{"compound": "NaCl-type calcium monoselenide", "system": "+2% biaxial strain parallel to (001), zero out-of-plane strain", "method": "PBE+D3", "energy relative to the unstrained cell [meV/atom]": 8.092, "mean in-plane stress, positive in tension [GPa]": 2.365}
{"compound": "zinc-blende aluminum monophosphide", "space_group": "F-43m", "system": "shear strain of +1.5% between the [001] and [110] directions", "method": "PET-MAD-S 1.6+D3(BJ) (machine-learned potential)", "energy relative to the unstrained cell [meV/atom]": 0.969, "shear stress [GPa]": 0.993}
{"compound": "fluorite-type AuIn₂", "system": "+3% (111) biaxial strain", "method": "DFT-PBE", "remark": "doubtful", "energy relative to the unstrained cell [meV/atom]": 12.98}
{"compound": "Pt", "space_group": "Fm-3m", "system": "+3.6% shear strain between [110] and [001]", "method": "MEAM (force field)", "energy relative to the unstrained cell [meV/atom]": 4.731, "shear stress [GPa]": 2.804}
{"compound": "cadmium metaarsenate", "space_group": "P-31m", "system": "uniaxially strained by +1.5% along [0001]", "method": "DFT-PBEsol", "energy relative to the unstrained cell [meV/atom]": 0.932, "uniaxial stress, positive in tension [GPa]": 2.096}
{"compound": "Nowotny–Juza lithium zinc arsenide", "system": "-3% biaxial strain parallel to (001), zero out-of-plane strain", "method": "DFT (LDA)", "energy relative to the unstrained cell [meV/atom]": 16.01, "mean in-plane stress, positive in tension [GPa]": -5.521}
{"compound": "rhombohedral potassium metaniobate", "space_group": "R3m", "system": "uniaxially strained by +1% along [0001]", "method": "DFT-PBE", "energy relative to the unstrained cell [meV/atom]": 0.546, "uniaxial stress, positive in tension [GPa]": 1.678}
{"compound": "SnSi₃", "space_group": "P-4m2", "system": "uniaxially strained by -0.8% along [100]", "method": "PET-OMat-S (machine-learned potential)", "energy relative to the unstrained cell [meV/atom]": 0.534, "uniaxial stress, positive in tension [GPa]": -0.882}